Calculated properties

- Ge$_{5}$C (I-4m2): PBEsol electronic density of states near the Fermi level (within about 0.2 eV) 0.112 states/eV per atom
- AgCu$_{2}$Ni intermetallic (F-43m), same cell size and shape as AgCu$_{2}$Al: PBE electronic density of states near the Fermi level (within about 0.2 eV) 0.494 states/eV per atom, mean Fermi velocity ⟨v$_{F}$⟩ 5.344 10⁵ m/s, largest on-site spin moment 0.000 μB
- Na2F3 (R-3c): PBEsol electronic density of states near the Fermi level (within about 0.2 eV) 1.843 states/eV per atom
- HfNb$_{3}$Al$_{2}$C$_{2}$ (hafnium niobium aluminum carbide) (P3m1): r2SCAN+rVV10 electronic density of states near the Fermi level (within about 0.2 eV) 0.348 states/eV per atom
- Sb2O3 (P42/mcm), on the lattice of Y2O3: rSCAN (remark: doubtful) electronic density of states near the Fermi level (within about 0.2 eV) 0.081 states/eV per atom
- RhCo$_{2}$ intermetallic (P-3m1): PBEsol electronic density of states near the Fermi level (within about 0.2 eV) 1.291 states/eV per atom, mean Fermi velocity ⟨v$_{F}$⟩ 3.062 10⁵ m/s, near-E$_{F}$ spin polarization -38.05 %, largest on-site spin moment 1.814 μB
- CoAgSnSb (cobalt silver tin antimonide) (Pmn2$_{1}$): LDA electronic density of states near the Fermi level (within about 0.2 eV) 0.681 states/eV per atom, near-E$_{F}$ spin polarization -8.20 %, largest on-site spin moment 0.121 μB
- VMoSeTe$_{3}$, ultrathin sheet: WC electronic density of states near the Fermi level (within about 0.2 eV) 0.446 states/eV per atom, near-E$_{F}$ spin polarization -38.77 %, largest on-site spin moment 1.035 μB
- AuCuPb4Sn4 (No. 5), (001)-plane biaxial strain: +2%, cell clamped out of plane: PBE electronic density of states near the Fermi level (within about 0.2 eV) 0.504 states/eV per atom, energy difference ΔE with respect to the unstrained lattice 5.966 meV atom⁻¹, average in-plane stress (tensile positive) 1.782 GPa
- In$_{4}$NAs$_{3}$ (R3m), biaxially strained by -1.2% in the (10-10) plane: PBE electronic density of states near the Fermi level (within about 0.2 eV) 0.089 states/eV per atom
- TaWS$_{2}$Se$_{2}$ (P-6m2), biaxially strained by +3% in the (0001) plane: r2SCAN+rVV10 electronic density of states near the Fermi level (within about 0.2 eV) 0.431 states/eV per atom
- B2 CoFe (Pm-3m), at 1.5 GPa: r2SCAN+rVV10 electronic density of states near the Fermi level (within about 0.2 eV) 0.355 states/eV per atom, mean Fermi velocity ⟨v$_{F}$⟩ 6.476 10⁵ m/s, near-E$_{F}$ spin polarization -28.01 %, largest on-site spin moment 3.020 μB [experiment: CoFe (Pm-3m) at ambient pressure: ordered moment = 2.9 μB (for Fe, ordered alloy, neutron diffraction and magnetometer)]
- MnFePd6 (Fm-3m): PBEsol electronic density of states near the Fermi level (within about 0.2 eV) 0.851 states/eV per atom, near-E$_{F}$ spin polarization -21.53 %, largest on-site spin moment 3.879 μB
- Bi$_{2}$RuFeO$_{6}$ (bismuth ruthenium iron oxide) (R3): PBE+U electronic density of states near the Fermi level (within about 0.2 eV) 0.579 states/eV per atom, near-E$_{F}$ spin polarization -17.24 %, largest on-site spin moment 4.026 μB
- TaGeSi (Fdd2), +1.5% uniaxial strain along [100], other dimensions held: PBEsol electronic density of states near the Fermi level (within about 0.2 eV) 0.357 states/eV per atom, energy difference ΔE with respect to the unstrained lattice 3.686 meV atom⁻¹, axial stress under uniaxial loading (tensile positive) 5.114 GPa
- CoNiIn (P3m1): rSCAN electronic density of states near the Fermi level (within about 0.2 eV) 0.658 states/eV per atom, near-E$_{F}$ spin polarization -42.33 %, largest on-site spin moment 1.459 μB